Simulation summary

NMe3 adsorbed on bare C54-TiSi2(001), coverage 0.64 per nm², intact / r2SCAN+rVV10 (remark: the thin slab distorts; the surface is metastable, as it has a lower form) / q_ads (Bader, net) -0.03 e / Δφ upon adsorption -0.57 eV
AlH(CH3) on Al/Ni-terminated NiAl(110) / rev-vdW-DF2 / total net Bader charge summed over the adsorbate atoms 0.61 e / Δφ on adsorption at 0.94 nm² per adsorbate -0.33 eV / highest harmonic vibrational frequency of the adsorbate 3027 cm⁻¹
NO on bare NiSi(010), Miller indices referred to the Pnma cell with b as the short axis, coverage 0.89 per nm², intact / r2SCAN+rVV10 (remark: the thin slab distorts; the surface is metastable, as it has a lower form; at best metastable, as a reacted form is lower in r2SCAN+rVV10) / q_ads (Bader, net) -1.98 e / Δφ upon adsorption 0.21 eV / absolute value of the Hirshfeld magnetic moment on the adsorbate 0.00 μ_B
Co(CO) on Co/Si-terminated CoSi2(110) / rev-vdW-DF2 / total net Bader charge summed over the adsorbate atoms -0.18 e / Δφ on adsorption at 1.21 nm² per adsorbate 0.08 eV / highest harmonic vibrational frequency of the adsorbate 2007 cm⁻¹